* Ag₇MnAs₄ in P4̄2m: GGA-PBEsol electronic density of states near the Fermi level (within about 0.4 eV) 0.336 states/eV per atom, spin polarisation near the Fermi level 20.87 %, maximum site-projected spin moment 3.087 μB
* ordered Si₂.₅Ge₀.₅Sb₄ in Pm: LDA (remark: doubtful) electronic density of states near the Fermi level (within about 0.4 eV) 0.289 states/eV per atom
* Co₃NiSi₈ in Pmmm, +3% biaxial strain in the (001) plane: LDA (remark: doubtful: the average over energy may be far from the value at the Fermi level itself, and can even change the other way) electronic density of states near the Fermi level (within about 0.4 eV) 0.291 states/eV per atom
* ScNb₂VB₄ in Pm: revPBE electronic density of states near the Fermi level (within about 0.4 eV) 0.454 states/eV per atom
* WReS₄ in P3̄m1: GGA-PBEsol (remark: doubtful) electronic density of states near the Fermi level (within about 0.4 eV) 0.442 states/eV per atom
* CrFePt₂ in P4/mmm: GGA-PBEsol electronic density of states near the Fermi level (within about 0.4 eV) 1.013 states/eV per atom, maximum site-projected spin moment 2.773 μB
* Ba₃RhNbO₇ in I4mm, +2.4% biaxial strain in the (100) plane: WC (remark: doubtful) electronic density of states near the Fermi level (within about 0.4 eV) 0.230 states/eV per atom
* Mn₃PtCu₂Al₆ in P2/m, at 4.5 GPa: GGA-PBE electronic density of states near the Fermi level (within about 0.4 eV) 0.445 states/eV per atom, spin polarisation near the Fermi level -20.97 %, maximum site-projected spin moment 2.102 μB
* cobalt disulfide (CoS₂) in Pa3̄, at 4.5 GPa: GGA-PBEsol electronic density of states near the Fermi level (within about 0.4 eV) 0.738 states/eV per atom
* ZrNb₅N₆ in Cmmm, at 9 GPa: TPSS electronic density of states near the Fermi level (within about 0.4 eV) 0.427 states/eV per atom
* TiMo3S8 in P-6m2, -3% biaxial strain in the (0001) plane: GGA-PBE (remark: doubtful: the average over energy may be far from the value at the Fermi level itself, and can even change the other way) electronic density of states near the Fermi level (within about 0.4 eV) 0.136 states/eV per atom
* Ti₄Nb₂C₃N₃ in Pm, +0.8% biaxial strain in the (001) plane: r²SCAN electronic density of states near the Fermi level (within about 0.4 eV) 0.319 states/eV per atom, strain energy per atom 2.153 meV/atom, avg. in-plane stress (+ = tension) 4.366 GPa